[DFT-r2SCAN] monoclinic hafnium oxide [P21/c], Ta_Hf-N_O associate, O site in a shell of 3 Hf, mean radius 2.08 Å, charge states +3 and +2 with net moments of 1 μB and 0 μB respectively, the +2 state being metastable (remark: one charge is never the lowest (negative U); the pair isn't bound at some charges; such barriers missed their lab check, and real ones can be far lower): classical capture barrier from the configuration-coordinate curves (electron capture at charge +3) = 1.42 eV, Marcus capture barrier (electron capture at charge +3) = 1.19 eV